First-principles data

crystal & space group & case & experiment & theory & remark & energy of formation [eV/atom] \\
\hline
tetragonal ZrTiCu & I4mm & - & - & PET-OMat-S (machine-learned potential) & - & -0.12 \\
ZrTaSi2C4 & P1 & - & - & optPBE-vdW & doubtful: it includes the strain energy of another functional's geometry & -0.08 \\
FeB-type titanium monosilicide & Pnma & - & formation enthalpy -159 kJ/mol & PET-OMAD-S (machine-learned potential) & - & -0.86 \\
trigonal AuCu$_{5}$Sn$_{6}$ & P$\bar{3}$m1 & - & - & DFT-PBEsol & - & -0.10 \\
tetragonal Rb$_{2}$OsO$_{4}$ & I$\bar{4}$2m & - & - & DFT-HSE06 & - & -1.27 \\
triclinic Zn$_{2}$SiGeP$_{3}$Sb & P1 & - & - & r2SCAN+rVV10 & - & -0.21 \\
ZrV2Te6 & C2/m & sheet, 1 layer & - & HSE06+D3(BJ) & doubtful: it includes the strain energy of another functional's geometry & -0.46 \\
orthorhombic Nb$_{6}$Mo$_{5}$Ru & Immm & - & - & DFT-HSE06 & doubtful: it includes the strain energy of another functional's geometry & -0.23 \\